Simulation summary

* AlBN2, C atom occupying a N lattice site (CN) (next to 2 B) in a sheet, 1 in every 16 substituted: DFT (PBE) largest atomic spin magnetic moment 0.286 μ_B
* Ag (elemental silver), slab model of the (0001) surface, roughly 14 Å in thickness, outermost Ag sites occupied by Rh: PW91 (remark: doubtful) largest atomic spin magnetic moment 0.672 μ_B